Crystal & Space group & Case & Method & Remark & Result \\
\hline
bare Si(001) slab with the (2×1) reconstruction & - & band of the wag of BH2 bonded to Si and Sn (one mode per cell) at the reacting site after the step BH3(g) → BH2* + H* (at the two atoms of one dimer (bare Si and bare Sn)), lateral cell size 2.4 nm² & r2SCAN+rVV10 & the product may have lower forms & harmonic wavenumber 745 cm-1; harmonic wavenumber with D in place of H 600 cm-1 \\
4H-SiC & - & (As$_\text{Si}$ + P$_\text{C}$) complex, hk configuration, C(h) and Si(k) sites, total magnetic moment 1 μ_B for q = +1 and 0 μ_B for q = 0 & HISS & one charge is never the lowest (negative U); the same atoms are lower as another defect; such values missed their lab check & emission width at 0 K (hole capture at charge 0) 0.44 eV \\
atomic N adsorbed on Al-terminated D023-ZrAl3(110) & - & - & rev-vdW-DF2 & this method missed its lab check & formation energy (against NH3(g) and H2(g)) -0.56 eV \\
WN & Pm-3m & Rh on W's site & optB86b-vdW on r2SCAN geometries & not checked against measurements & solution energy (against bulk Rh and bulk W) 2.13 eV \\
amorphous InGaZnO_x (In/Ga/Zn molar ratio 4/2/3) & - & O atom (of those within 4 Å) whose 1s level changes most at an O vacancy (charge +2) & r2SCAN with half a core hole & such values missed their lab check; a learned potential made the glass; some sites aren't minima in HSE06; some sites include a lasting rearrangement of the glass & onset of the O K-edge absorption (where the cross-section reaches 0.25 Mb, with 1 eV broadening, calibrated to ZnO's measured peak, mean over 24 sites) 531.67 eV; onset of the O K-edge absorption (where the cross-section reaches 0.25 Mb, with 1 eV broadening, calibrated to ZnO's measured peak, lowest of 24 sites) 530.54 eV; onset of the O K-edge absorption (where the cross-section reaches 0.25 Mb, with 1 eV broadening, calibrated to ZnO's measured peak, highest of 24 sites) 533.24 eV; scatter (1σ) of the onset of the O K-edge absorption (over 24 sites) 0.76 eV; onset of the O K-edge absorption (where the cross-section reaches 0.25 Mb, with 1 eV broadening, calibrated to ZnO's measured peak, mean over the 5 sites where it's bonded to 2 In, 1 Ga and 1 Zn) 531.70 eV; onset of the O K-edge absorption (where the cross-section reaches 0.25 Mb, with 1 eV broadening, calibrated to ZnO's measured peak, mean over the 3 sites where it's bonded to 3 In) 531.11 eV \\
Si dangling bond (backed by three O) with added Br near the interface of SiO2 on Si0.75Ge0.25(001) strained to Si & - & a-SiO$_2$ side of interface 2, d = 3.6 Å & HISS & one site in one model; shallow levels aren't counted; a lower structure may be missing & stable charge across the gap of Si0.75Ge0.25 0.00 e \\
amorphous Ga-Zn oxide (Ga:Zn = 1:5) & - & O atom (neighbours Ga at 1.80 Å (which has 3 O), Ga at 1.86 Å (4 O), Zn at 1.99 Å (4 O); 2.76 Å from the defect) at an O vacancy (charge +2; the missing O was bonded to 2 Ga and 1 Zn; nearest metals Ga at 2.1 Å, Zn at 2.6 Å, Zn at 3.0 Å, Ga at 3.3 Å and Zn at 3.4 Å) & r2SCAN & such values missed their lab check; a learned potential made the glass & quadrupole coupling C_Q of ¹⁷O 5.29 MHz; field-gradient asymmetry η 0.52 \\
clean (10-10) surface of GaN & - & C atom (bonded to 3 H and N; one of 8 alike) of intact adsorbed Sn(NMe2)4, adsorption density 1.01 nm⁻² & PBEsol ΔSCF on r2SCAN+rVV10 geometries & its lab check passed, but had no case like this & core-level C 1s binding energy (from the vacuum level of the adsorbate-free surface, calibrated to one measured line) 290.81 eV \\
homogeneous gas-phase ligand metathesis PtF$_6$ + SiH$_3$N(CH$_3$)$_2$ → Pt(N(CH$_3$)$_2$)F$_5$ + SiH$_3$F & - & - & PW6B95-D3(BJ)//ωB97X-D3(BJ) & not checked against measurements; spin-contaminated; a species has a lower, rearranged form; strong spin-orbit coupling is left out & reaction enthalpy at 298 K -397.6 kJ/mol \\
α-quartz SiO$_2$(0001) slab at a geminal hydroxyl coverage of 9.7 OH/nm² & - & etch step (*O)2SiCl2 + HCl(g) + H2O(g) → (*O)SiCl3 + *OH + H2O(g) (HCl breaking the Si-O back bond, with H2O as the proton's relay), periodic slab with a lateral area of 1.44 nm² & RPBE//r2SCAN+rVV10 & not checked against measurements & reaction energy (from the separated reactants to the separated products) 0.59 eV; reaction energy (from the separated reactants to the adsorbed products, before desorption) 0.64 eV; desorption energy of the gaseous product -0.04 eV \\
β-Si$_3$N$_4$ & - & (V$_\text{Si}$ + H$_\text{i}$) complex, M$_{tot}$ = 0 μ_B at q = -1, M$_{tot}$ = 1 μ_B at q = -2, metastable state at q = -1 & HSE06 & a lower electronic state was found; one charge is never the lowest (negative U); such values missed their lab check & emission width at 0 K (electron capture at charge -1) 0.47 eV \\
the reaction (CH3)2NNH2* → CH3N(CH3)NH* + H* on Pt(111) & - & - & rev-vdW-DF2 & this method missed its lab check & activation barrier from the adsorbed reactant 0.88 eV; energy of the transition state relative to the gas-phase reactant -0.86 eV \\
amorphous In-Zn mixed oxide with a molar In-to-Zn ratio of 1:2 & - & In atom (bonded to 5 O; 3.28 Å from the defect) at an O vacancy (charge 0; the missing O was bonded to 5 Zn; nearest metals Zn at 1.7 Å, Zn at 1.8 Å, Zn at 2.0 Å, Zn at 2.1 Å and Zn at 2.5 Å) & r2SCAN & not checked against measurements; a learned potential made the glass; it may ionize in a larger cell; with the core hole its sign may differ & initial-state In 1s binding-energy shift (relative to its element's mean in the defect-free film) 0.02 eV; initial-state In 1s binding-energy shift (relative to the same atom without the defect) 0.00 eV \\
gas-phase reaction Hf(CH3O)3Cp + SiH(OSiH3)3 → HfH(CH3O)2Cp + Si(OCH3)(OSiH3)3 & - & second reactant: a molecular model of a hydride; surface modeled: silica & PW6B95-D3(BJ)//ωB97X-D3(BJ) & not checked against measurements & reaction enthalpy at 298 K 36.0 kJ/mol \\
reaction Ru(CH2CHCHCH2)(PhEt)* → Ru(CH2CHCHCH2)* + PhEt* on Ru(0001) precovered with 0.6 PhEt per nm² & - & 1.59 nm² cell, PhEt: ethylbenzene & r2SCAN+rVV10//rev-vdW-DF2 & the same calculation in rev-vdW-DF2 missed its lab check on clean surfaces' barriers; a bond is so stretched that an adsorbate may be little more than its pieces; the top lies below the separated reactants or products & activation barrier from the adsorbed reactant -0.08 eV \\
ZnO & - & Ir$_\text{Zn}$ center, charge +2, spin 1/2, about Cs symmetry, nucleus: O with 4 Zn at 1.94 to 1.98 Å, 3.93 Å from the atom with the most spin & HSE06 & sensitive to the k-mesh & quadrupole coupling eQVzz/h of ¹⁷O 0.35 MHz; field-gradient asymmetry η 0.55; net spin on the atom (in its Voronoi cell) 0.005 electrons; net p spin on the atom (in its PAW sphere) 0.004 electrons \\